Computed values

At the PET-OMat-S (machine-learned potential) level, S_{Se}[0] in CdHgSSe (R3m, #160) (28-atom cell, from the pure elements) shows a formation energy of 0.06 eV.

According to r²SCAN, V_{Si}[0] (next to 1 Si and 3 Sn) in SnSi₂ (P3m1, #156) (24-atom cell, Si-rich) (remark: doubtful: it includes the strain energy of another functional's geometry) has a formation energy of 1.96 eV.